{"formula": "In0.875Ga0.125As/AlAs0.4375Sb0.5625 on In0.625Al0.375As(001)", "xc": "HSE06 + spin-orbit coupling", "conduction band offset Ec(AlAs0.4375Sb0.5625) − Ec(In0.875Ga0.125As) [eV]": 1.09, "valence band offset Ev(In0.875Ga0.125As) − Ev(AlAs0.4375Sb0.5625) [eV]": 0.0661, "calculated Eg(In0.875Ga0.125As) [eV]": 0.362, "calculated Eg(AlAs0.4375Sb0.5625) [eV]": 1.52}
{"formula": "Fm-3m LiBr (100) on a Fm-3m NaBr (100) substrate", "xc": "r2SCAN+rVV10", "ideal work of separation [J/m²]": 0.192, "shortest interatomic distance across the interface [Å]": 2.68, "interface dipole barrier [eV]": 0.335}
{"formula": "Fm-3m Pb(100) on R-3m BaTiF6(11-20)", "xc": "r2SCAN+rVV10", "shortest interatomic distance across the interface [Å]": 2.83, "interface dipole barrier [eV]": -0.819}
{"formula": "Fm-3m Yb (100) on a Fm-3m MgS (100) substrate", "xc": "r2SCAN+rVV10", "remark": "this method failed a lab check: work of separation", "ideal work of separation [J/m²]": 1.16}
{"formula": "Pcca BiGaO3 (010) on a Cmc21 Zn2PN3 (100) substrate", "xc": "r2SCAN+rVV10", "ideal work of separation [J/m²]": 0.815, "shortest interatomic distance across the interface [Å]": 1.95, "interface dipole barrier [eV]": -1.64}
{"formula": "P-3m1 HfS2 (0001) on a P-3m1 SnS2 (0001) substrate, lattice match 2", "xc": "r2SCAN+rVV10", "ideal work of separation [J/m²]": 0.233, "shortest interatomic distance across the interface [Å]": 3.38, "interface dipole barrier [eV]": 0.0407}
{"formula": "P21/m HfTe3 (001) on a C2/m Ga2O3 (100) substrate", "xc": "r2SCAN+rVV10", "shortest interatomic distance across the interface [Å]": 3.31, "interface dipole barrier [eV]": -0.316}
{"formula": "Fm-3m NaF (100) on a Pnnm FeSe2 (001) substrate, lattice match 3", "xc": "r2SCAN+rVV10", "ideal work of separation [J/m²]": 0.307, "shortest interatomic distance across the interface [Å]": 2.04, "interface dipole barrier [eV]": -1.18}